First-principles data

an antiparallel bilayer of ZrSe2 in AbC AcB stacking, sites lettered from the bottom, anions in capitals by rev-vdW-DF2 (remark: not checked against measurements) => electrostatic potential step Δφ across the slab (vacuum above minus below) 89.3 mV, interlayer shear phonon frequency with the layers treated as rigid 13.5 cm^-1, ω_LBM (rigid layers) 32.3 cm^-1, V_top − V_bottom (mean electrostatic potential at each layer's atoms) 76.2 mV